1. N occupying the oxygen site in underdense a-InGaZnO4 (ρ = 5.24 g cm⁻³), O site, first coordination shell in the undefected structure: 2 Ga (1.81, 1.86 Å) + 1 Zn (2.00 Å): DD-PBE0 (remark: a learned potential made the glass; not checked against measurements, and a related check on crystals missed; one site in one model; includes a lasting rearrangement of the glass) (+/-) level's depth below the conduction band minimum 1.39 eV, (+/-) level relative to the valence band maximum 2.46 eV
2. N on O's site in amorphous In-Ga-Zn oxide (In:Ga:Zn = 10:1:1), at an O site originally bonded to In at 2.11 Å, In at 2.18 Å, In at 2.20 Å, In at 2.44 Å: r2SCAN (remark: a learned potential made the glass; not checked against measurements, and a related check on crystals missed; a single hole may be bound too weakly; one site in one model) donor ionization energy (+/0) -0.23 eV, (0/-) level's depth below the conduction band minimum 0.20 eV, (+/0) level relative to the valence band maximum 1.12 eV, acceptor ionization energy (0/-) 0.68 eV